Q: What does HSE06 hybrid DFT give for Al incorporated on the Zr sublattice paired with Mg incorporated on the Zr sublattice in monoclinic zirconium dioxide [P2_1/c]?
A: The E_b for Fermi energy at mid-gap (> 0 is attractive) is -0.12 eV and the E_b for Fermi energy at the conduction band edge (> 0 is attractive) is -0.12 eV.

Q: What does HSE06 hybrid DFT give for Ba incorporated on the Hf sublattice paired with In incorporated on the Hf sublattice in m-hafnia (remark: the host may rearrange around Ba_Hf–In_Hf(0); the host may rearrange around Ba_Hf(+1); a lower state of Ba_Hf(+1) may be missing; the host may rearrange around In_Hf(+1))?
A: The E_b for Fermi level at the host's own trapped hole's level (> 0 is attractive) is 0.31 eV.

Q: What does HSE06 hybrid DFT give for an O vacancy paired with a H interstitial defect in quartz (silicon dioxide) [P3_221] (remark: v_O–H_i(+3) is lower with its parts further apart; v_O–H_i(+3) may not be converged)?
A: The E_b for Fermi energy at the valence band edge (> 0 is attractive) is -1.66 eV.